First-principles data

When TaTiCoIn in P4mm (cell parameters taken from HfTiCoIn) is calculated with GGA-PBEsol, the calculated VBM–CBM gap is 0.00 eV.

We ran GGA-PBEsol on K2NiF4-type Ca2GeO4 ([110] axis strained uniaxially by +1%) and found that its calculated VBM–CBM gap is 3.16 eV.

We ran r²SCAN on La4Al2O in I4/mmm (+3.6% shear deformation between [110] and [001]) and found that its calculated VBM–CBM gap is 0.00 eV.

When P4S9 in P21/c is calculated with DD-r²SCANH, the calculated VBM–CBM gap is 4.16 eV.

When Ga2BN3 in Imm2 (at 2.5 GPa) is calculated with GW (G0W0 from HSE06), the calculated VBM–CBM gap is 4.53 eV.

We ran HISS on Ba6Bi3N2 in I4/mmm (+2% [110] uniaxial strain, lateral dimensions fixed) (remark: doubtful: it relaxed to a cell whose proportions differ from the given one's by over 8%) and found that its calculated VBM–CBM gap is 0.00 eV.

When MoRu6Co in Cmm2 ([010] axis strained uniaxially by -1.6%) is calculated with r²SCAN, the calculated VBM–CBM gap is 0.00 eV.

When RbHgNO3Cl2 in P63/mmc is calculated with CAM-B3LYP, the calculated VBM–CBM gap is 8.25 eV.